{"compound": "bare a-Al2O3", "system": "MoOCl4 adsorbed, 1.11 nm² periodic slab model", "method": "transition-state theory on HSE06-D3(BJ)//r2SCAN+rVV10", "remark": "not checked against measurements; one patch of a glass that a learned potential made; the adsorbed molecule has a nearly broken bond", "Ea(molecular desorption, 250 °C) in the Arrhenius rate law [eV]": 2.36, "decadic logarithm of the molecular desorption rate constant in s⁻¹ at 150 °C": -10.5, "decadic logarithm of the molecular desorption rate constant in s⁻¹ at 250 °C": -5.1, "decadic logarithm of the molecular desorption rate constant in s⁻¹ at 350 °C": -1.5, "decadic logarithm of the molecular desorption rate constant in s⁻¹ at 450 °C": 1.1}